Within HISS, a Si dangling bond (backed by three N) with added F near the interface of Si3N4 on the polar faces of Al0.25Ga0.75N (1.0 Å into the amorphous Si3N4 from interface 2, the N face, (000-1), of Al0.25Ga0.75N against Si3N4) (remark: one site in one model; the glass itself may hold the carrier; a lower structure may be missing; involves a charge at which the stack's own anions bond to each other; the carrier is trapped on other atoms nearby; the same calculation in HSE06 missed its lab check) is found to have a Fermi level position above the Al0.25Ga0.75N VBM where the stable charge state changes between +2 and +1 of 0.56 eV. Si on Ga's site with added H near the interface of Al2O3 on Al0.25Ga0.75N(0001) (3.4 Å into the Al0.25Ga0.75N from interface 1, the Ga face, (0001), of Al0.25Ga0.75N against Al2O3) was studied in TASK (remark: one site in one model; a metastable level in HSE06; the passivant doesn't stay bonded at the defect; the same calculation in HSE06 missed its lab check), where its Fermi level position above the Al0.25Ga0.75N VBM where the stable charge state changes between +2 and +1 equals 2.67 eV and its Fermi level position above the Al0.25Ga0.75N VBM where the stable charge state changes between +1 and 0 equals 1.63 eV.